Calculated properties

amorphous InGaZnO4 of low density (5.53 g/cm³), Zn atom (bonded to 4 O; 3.11 Å from the defect) at an O vacancy (charge +2; the missing O was bonded to 1 Ga and 2 Zn; nearest metals Zn at 2.2 Å, Ga at 2.3 Å, Zn at 2.5 Å, Zn at 3.1 Å and Ga at 3.7 Å); r2SCAN (remark: not checked against measurements; a learned potential made the glass; without the cell's charged background, about 0.2 eV higher per unit of positive charge; with the core hole its sign may differ); initial-state Zn 1s binding-energy shift (relative to its element's mean in the defect-free film) -0.47 eV; initial-state Zn 1s binding-energy shift (relative to the same atom without the defect) -0.07 eV